Simulation summary

With r²SCAN, we obtain for an O atom (bonded to 1 Ga and 3 Zn; 2.89 Å from the defect) at an O vacancy (charge 0; the missing O was bonded to 1 Ga and 3 Zn; nearest metals Zn at 1.7 Å, Zn at 1.8 Å, Zn at 1.9 Å, Ga at 3.0 Å and Zn at 3.2 Å) in Ga-Zn-O in the amorphous phase (Ga:Zn at. ratio 1:2) (remark: not checked against measurements; a learned potential made the glass; includes a lasting rearrangement of the glass; with the core hole its sign may differ) an initial-state ΔBE(O 1s) vs. the O mean in the defect-free film of -0.25 eV and an initial-state O 1s core-level binding energy shift relative to the same atom in the defect-free structure of -0.25 eV.

With r²SCAN, we obtain for an O atom (bonded to 3 Ga; 3.62 Å from the defect) at interstitial H (charge +1; as a hydroxyl; nearest metals Ga at 2.3 Å, In at 2.4 Å, Ga at 2.5 Å, In at 2.7 Å and Ga at 2.8 Å) in In-Ga-O in the amorphous phase (In:Ga at. ratio 1:5) (remark: not checked against measurements; a learned potential made the glass; without the cell's charged background, about 0.2 eV higher per unit of positive charge; with the core hole its sign may differ) an initial-state ΔBE(O 1s) vs. the O mean in the defect-free film of 0.11 eV and an initial-state O 1s core-level binding energy shift relative to the same atom in the defect-free structure of 0.23 eV.

Calculations on an O atom (bonded to 1 In and 2 Ga; 2.85 Å from the defect) at an O vacancy holding one H (charge -1; as H on metal; the missing O was bonded to 1 In and 2 Ga; nearest metals Ga at 1.8 Å, In at 2.4 Å, Ga at 2.8 Å, In at 3.4 Å and Ga at 3.5 Å) in amorphous InGaZnO_x (In/Ga/Zn molar ratio 3/2/1) with r²SCAN (remark: not checked against measurements; a learned potential made the glass; it may ionize in a larger cell; metals trap two of the electrons, and in HSE06 such forms are almost never as stable as charge +1; without the cell's charged background, about 0.2 eV higher per unit of positive charge; with the core hole its sign may differ) yield an initial-state ΔBE(O 1s) vs. the O mean in the defect-free film of 0.12 eV and an initial-state O 1s core-level binding energy shift relative to the same atom in the defect-free structure of -0.14 eV.

Calculations on an O atom (bonded to 2 In and 2 Zn; 3.14 Å from the defect) at an O vacancy holding one H (charge +1; as H on metal; the missing O was bonded to 2 In and 2 Zn; nearest metals Zn at 1.9 Å, Zn at 2.2 Å, In at 2.4 Å, In at 2.4 Å and Zn at 3.1 Å) in amorphous In-Zn oxide (In:Zn = 1:3) with r²SCAN (remark: not checked against measurements; a learned potential made the glass; without the cell's charged background, about 0.2 eV higher per unit of positive charge; with the core hole its sign may differ) yield an initial-state ΔBE(O 1s) vs. the O mean in the defect-free film of 0.30 eV and an initial-state O 1s core-level binding energy shift relative to the same atom in the defect-free structure of 0.13 eV.

With r²SCAN, we obtain for an O atom (bonded to 2 Ga and 1 Zn; 2.99 Å from the defect) at an O vacancy holding two H (charge 0; as two H on metals; the missing O was bonded to 3 Ga; nearest metals Ga at 1.8 Å, Ga at 2.1 Å, Ga at 2.2 Å, Zn at 3.4 Å and Ga at 3.5 Å) in amorphous Ga-Zn oxide (Ga:Zn = 2:1) (remark: not checked against measurements; a learned potential made the glass; with the core hole its sign may differ) an initial-state ΔBE(O 1s) vs. the O mean in the defect-free film of -0.19 eV and an initial-state O 1s core-level binding energy shift relative to the same atom in the defect-free structure of -0.29 eV.

With r²SCAN, we obtain for an O atom (bonded to 3 Ga; 2.90 Å from the defect) at interstitial H (charge -1; as H on metal; nearest metals Ga at 1.6 Å, Ga at 2.3 Å, Ga at 2.8 Å, Ga at 2.9 Å and Zn at 3.0 Å) in amorphous Ga-Zn oxide (Ga:Zn = 5:1) (remark: not checked against measurements; a learned potential made the glass; usually not the lowest form at this charge; without the cell's charged background, about 0.2 eV higher per unit of positive charge; with the core hole its sign may differ) an initial-state ΔBE(O 1s) vs. the O mean in the defect-free film of 0.41 eV and an initial-state O 1s core-level binding energy shift relative to the same atom in the defect-free structure of -0.12 eV.

Calculations on an O atom (neighbours In at 2.08 Å (which has 5 O), In at 2.10 Å (6 O), In at 2.13 Å (5 O); 2.38 Å from the defect) at an O vacancy (charge +2; the missing O was bonded to 3 In and 1 Ga; nearest metals In at 2.1 Å, Ga at 2.2 Å, In at 2.3 Å, In at 2.6 Å and Ga at 3.4 Å) in In-Ga-O in the amorphous phase (In:Ga at. ratio 1:1) with r²SCAN (remark: not checked against measurements; a learned potential made the glass; without the cell's charged background, about 0.2 eV higher per unit of positive charge; with the core hole its sign may differ) yield an initial-state ΔBE(O 1s) vs. the O mean in the defect-free film of 0.19 eV and an initial-state O 1s core-level binding energy shift relative to the same atom in the defect-free structure of 0.91 eV.

Calculations on an O atom (bonded to 1 In and 3 Zn; 2.91 Å from the defect) at an O vacancy holding one H (charge -1; as H on metal; the missing O was bonded to 1 Ga and 2 Zn; nearest metals Zn at 1.2 Å, Zn at 1.8 Å, Ga at 1.9 Å, Zn at 3.3 Å and Ga at 3.8 Å) in low-density non-crystalline InGaZnO₄ (mass density 5.53 g/cm³) with r²SCAN (remark: not checked against measurements; a learned potential made the glass; it may ionize in a larger cell; metals trap two of the electrons, and in HSE06 such forms are almost never as stable as charge +1; without the cell's charged background, about 0.2 eV higher per unit of positive charge; with the core hole its sign may differ) yield an initial-state ΔBE(O 1s) vs. the O mean in the defect-free film of -0.17 eV and an initial-state O 1s core-level binding energy shift relative to the same atom in the defect-free structure of -0.29 eV.

With r²SCAN, we obtain for an O atom (bonded to 3 Ga; 2.79 Å from the defect) at an O vacancy (charge +2; the missing O was bonded to 3 Ga; nearest metals Ga at 1.9 Å, Ga at 2.2 Å, Ga at 2.9 Å, Ga at 3.0 Å and Ga at 3.2 Å) in amorphous Ga₂O₃ (a-Ga₂O₃) (remark: not checked against measurements; a learned potential made the glass; includes a lasting rearrangement of the glass; without the cell's charged background, about 0.2 eV higher per unit of positive charge; with the core hole its sign may differ) an initial-state ΔBE(O 1s) vs. the O mean in the defect-free film of 0.20 eV and an initial-state O 1s core-level binding energy shift relative to the same atom in the defect-free structure of -0.09 eV.

Calculations on an O atom (bonded to 1 In and 2 Ga; 3.29 Å from the defect) at an O vacancy holding one H (charge +1; as H on metal; the missing O was bonded to 2 In and 2 Ga; nearest metals Ga at 1.9 Å, Ga at 2.4 Å, In at 2.4 Å, In at 2.8 Å and In at 3.4 Å) in amorphous InGaZnO_x (In/Ga/Zn molar ratio 2/3/1) with r²SCAN (remark: not checked against measurements; a learned potential made the glass; without the cell's charged background, about 0.2 eV higher per unit of positive charge; with the core hole its sign may differ) yield an initial-state ΔBE(O 1s) vs. the O mean in the defect-free film of 0.23 eV and an initial-state O 1s core-level binding energy shift relative to the same atom in the defect-free structure of 0.05 eV.

Calculations on an O atom (bonded to 3 Ga and 1 Zn; 2.94 Å from the defect) at an O vacancy (charge +2; the missing O was bonded to 2 Ga and 1 Zn; nearest metals Ga at 2.3 Å, Zn at 2.4 Å, Ga at 2.6 Å, Ga at 3.5 Å and Ga at 3.6 Å) in amorphous InGaZnO_x (In/Ga/Zn molar ratio 1/4/1) with r²SCAN (remark: not checked against measurements; a learned potential made the glass; without the cell's charged background, about 0.2 eV higher per unit of positive charge; with the core hole its sign may differ) yield an initial-state ΔBE(O 1s) vs. the O mean in the defect-free film of 0.22 eV and an initial-state O 1s core-level binding energy shift relative to the same atom in the defect-free structure of 0.30 eV.

Calculations on an O atom (neighbours Ga at 1.85 Å (which has 4 O), In at 2.08 Å (5 O), In at 2.31 Å (5 O); 2.19 Å from the defect) at an O vacancy (charge +2; the missing O was bonded to 2 In and 2 Ga; nearest metals In at 2.1 Å, Ga at 2.2 Å, In at 2.2 Å, Ga at 2.5 Å and Ga at 3.7 Å) in In-Ga-O in the amorphous phase (In:Ga at. ratio 2:1) with r²SCAN (remark: not checked against measurements; a learned potential made the glass; without the cell's charged background, about 0.2 eV higher per unit of positive charge; with the core hole its sign may differ) yield an initial-state ΔBE(O 1s) vs. the O mean in the defect-free film of 0.59 eV and an initial-state O 1s core-level binding energy shift relative to the same atom in the defect-free structure of 1.06 eV.

With r²SCAN, we obtain for an O atom (bonded to 1 In and 3 Zn; 2.88 Å from the defect) at an O vacancy (charge +2; the missing O was bonded to 4 Zn; nearest metals Zn at 2.0 Å, Zn at 2.1 Å, Zn at 2.3 Å, Zn at 2.5 Å and Zn at 3.5 Å) in In-Zn-O in the amorphous phase (In:Zn at. ratio 1:2) (remark: not checked against measurements; a learned potential made the glass; includes a lasting rearrangement of the glass; without the cell's charged background, about 0.2 eV higher per unit of positive charge; with the core hole its sign may differ) an initial-state ΔBE(O 1s) vs. the O mean in the defect-free film of -0.24 eV and an initial-state O 1s core-level binding energy shift relative to the same atom in the defect-free structure of 0.08 eV.

Calculations on an O atom (bonded to 4 Ga; 3.45 Å from the defect) at interstitial H (charge +1; as a hydroxyl; nearest metals Ga at 2.5 Å, In at 2.6 Å, Ga at 2.6 Å, In at 2.7 Å and In at 2.9 Å) in amorphous In-Ga oxide (In:Ga = 1:2) with r²SCAN (remark: not checked against measurements; a learned potential made the glass; without the cell's charged background, about 0.2 eV higher per unit of positive charge; with the core hole its sign may differ) yield an initial-state ΔBE(O 1s) vs. the O mean in the defect-free film of 0.43 eV and an initial-state O 1s core-level binding energy shift relative to the same atom in the defect-free structure of -0.09 eV.

With r²SCAN, we obtain for an O atom (bonded to 1 In and 2 Ga; 2.55 Å from the defect) at an O vacancy with one H 3.6 Å away (charge -1; as H on metal; the missing O was bonded to 3 In; the metals nearest to the vacant site are Ga at 1.7 Å, In at 1.7 Å, In at 2.3 Å, In at 3.1 Å and In at 3.1 Å) in amorphous InGaZnO_x (In/Ga/Zn molar ratio 3/1/1) (remark: not checked against measurements; a learned potential made the glass; it may ionize in a larger cell; metals trap two of the electrons, and in HSE06 such forms are almost never as stable as charge +1; without the cell's charged background, about 0.2 eV higher per unit of positive charge; with the core hole its sign may differ) an initial-state ΔBE(O 1s) vs. the O mean in the defect-free film of -0.53 eV and an initial-state O 1s core-level binding energy shift relative to the same atom in the defect-free structure of -0.22 eV.

Calculations on an O atom (bonded to 2 In and 2 Zn; 3.38 Å from the defect) at an O vacancy (charge 0; the missing O was bonded to 2 In and 2 Zn; nearest metals Zn at 1.6 Å, In at 1.9 Å, In at 2.4 Å, Zn at 2.6 Å and Ga at 3.3 Å) in amorphous InGaZnO_x (In/Ga/Zn molar ratio 1/1/2) with r²SCAN (remark: not checked against measurements; a learned potential made the glass; with the core hole its sign may differ) yield an initial-state ΔBE(O 1s) vs. the O mean in the defect-free film of -0.12 eV and an initial-state O 1s core-level binding energy shift relative to the same atom in the defect-free structure of -0.07 eV.

With r²SCAN, we obtain for an O atom (bonded to 4 Zn; 2.88 Å from the defect) at interstitial H (charge -1; as H on metal; nearest metals Zn at 1.6 Å, Zn at 1.7 Å, Ga at 3.3 Å, Zn at 3.4 Å and Zn at 3.5 Å) in Ga-Zn-O in the amorphous phase (Ga:Zn at. ratio 1:5) (remark: not checked against measurements; a learned potential made the glass; usually not the lowest form at this charge; includes a lasting rearrangement of the glass; without the cell's charged background, about 0.2 eV higher per unit of positive charge; with the core hole its sign may differ) an initial-state ΔBE(O 1s) vs. the O mean in the defect-free film of -0.47 eV and an initial-state O 1s core-level binding energy shift relative to the same atom in the defect-free structure of -0.34 eV.

Calculations on an O atom (bonded to 1 In and 2 Ga; 2.74 Å from the defect) at an O vacancy holding one H (charge -1; as H on metal; the missing O was bonded to 1 In, 1 Ga and 1 Zn; nearest metals Ga at 1.8 Å, Zn at 2.1 Å, In at 2.6 Å, Zn at 3.0 Å and Ga at 3.2 Å) in amorphous InGaZnO_x (In/Ga/Zn molar ratio 1/2/1) with r²SCAN (remark: not checked against measurements; a learned potential made the glass; it may ionize in a larger cell; metals trap two of the electrons, and in HSE06 such forms are almost never as stable as charge +1; without the cell's charged background, about 0.2 eV higher per unit of positive charge; with the core hole its sign may differ) yield an initial-state ΔBE(O 1s) vs. the O mean in the defect-free film of 0.12 eV and an initial-state O 1s core-level binding energy shift relative to the same atom in the defect-free structure of -0.10 eV.